Computed values

hydroxylated monoclinic ZrO2(001), with 7.5 bridging OH per nm², reaction O-H* + HfCp(NMe2)3 → O-Hf(C5H5)(NMe2)2* + HNMe2 (first ligand exchange), 1.07 nm² cell by r2SCAN+rVV10 -> length of the newly formed Hf–O bond in the product 2.24 angstrom
dried amorphous SiO2, with strained, exposed Si and 1.4 free OH per nm², reaction O-H* + HfCl4 → O-HfCl3* + HCl, 1.45 nm² cell by r2SCAN+rVV10 (remark: one patch of a glass that a learned potential made; the slab has a lower form) -> length of the new Hf-O bond in the product 1.90 angstrom
amorphous WO3 slab with a surface OH density of 4.1 per nm², modeling the native oxide on tungsten, reaction O-H* + Hf(OtBu)4 → O-Hf(OtBu)3* + tBuOH (Hf(OtBu)4 = tetrakis(tert-butoxo)hafnium), 1.46 nm² of surface per supercell by r2SCAN+rVV10 (remark: one patch of a glass that a learned potential made) -> length of the new Hf-O bond in the product 2.12 angstrom
amorphous TiO2 film surface with an areal OH density of 4.1/nm², reaction O-H* + Hf(OiPr)4 → O-Hf(OiPr)3* + iPrOH (Hf(OiPr)4 = tetraisopropoxohafnium), 1.46 nm² of surface per supercell by r2SCAN+rVV10 (remark: includes a surface proton's move; one patch of a glass that a learned potential made; the path is probably at a poor site) -> length of the new Hf-O bond in the product 2.23 angstrom
monoclinic HfO2(-111) with hydroxyl coverages of 2.3 OH/nm² (terminal) and 2.3 OH/nm² (bridging), reaction (O)2Hf(NEtMe)2* + H2O → (O)2Hf(NEtMe)(OH)* + HNEtMe (co-reactant's ligand exchange; following O-H* + Hf(NEtMe)4 → O-Hf(NEtMe)3* + HNEtMe and then O-H* + O-Hf(NEtMe)3* → (O)2Hf(NEtMe)2* + HNEtMe; the grafted Hf is bonded to three O of the surface), slab model with a 1.31 nm² lateral cell by r2SCAN+rVV10 -> Hf-O bond length of the newly formed bond in the product 2.22 angstrom, H-O bond length of the newly formed bond in the product 0.96 angstrom